Computed values

BaSrZn6In intermetallic in P3m1; SCAN+rVV10; calculated VBM–CBM gap 0.0 eV
Hf3ZrCo2 intermetallic in Pmc21; DFT (PBEsol); calculated VBM–CBM gap 0.0 eV
ZrNiCuAl intermetallic in P-6m2; HSE06 hybrid DFT; calculated VBM–CBM gap 0.0 eV
Au5In2Sb2 in P-3m1, (11-20) surface, 8.2 Å film; HISS; calculated VBM–CBM gap 0.0 eV